DFT results

Compound	Space group	Method	Remark	Result
AlMg2CuSe4	I-42m, tetragonal	r2SCAN+rVV10	-	volume 23.6 Å3/atom
BaCa2O3	P-3m1	r2SCAN	-	elongation of the equilibrium morphology 1.024; flatness of the Wulff polyhedron 1; largest {hkl} Wulff area fraction 97 %; area-averaged γ of the equilibrium crystal shape (ECS) 0.50 J/m²; E_form (5 nm NP) -2.913 eV/atom; Wadell sphericity of the Wulff polyhedron 0.82
MoTe7S16	R-3m	HSE06+D3	-	magnetization M 0.08 μB/atom
SnPd4	Cmmm, orthorhombic	r2SCAN	-	formation energy -0.28 eV/atom
PdZn23Cd8Te32	P-42m, tetragonal	r2SCAN+rVV10	-	largest atom-resolved magnetic moment 0.61 μ_B; saturation magnetization 0.00 T; ferromagnetic stabilization energy relative to the lowest competing magnetic order -13 meV per magnetic atom
one-dimensional long-period superstructure Cu3Pd (117)	P4/mmm, tetragonal	the study of adsorption in HSE06+D4 (starting from r2SCAN's structures)	-	hydrogen adsorption energy E_ads at the HSE06-D4 level -0.51 eV; CO adsorption energy (HSE06+D4) -1.45 eV; HSE06+D4 adsorption energy difference ΔE_H* − ΔE_CO* 0.93 eV
Ca5Sb3	P63/mcm, hexagonal	r2SCAN+rVV10	-	formation energy -1.19 eV/atom
AgTmTe2	P-3m1, trigonal	HSE06	4f levels left out	computed Eg 1.21 eV